First-principles data

Ti3VO8 [No. 71], uniaxial strain ε = +1% along [010] | DFT (PBE) | V/N 10.6 Å^3/atom
Ca2ZrTeO6 [No. 12] | DFT (PBE) | V/N 13.9 Å^3/atom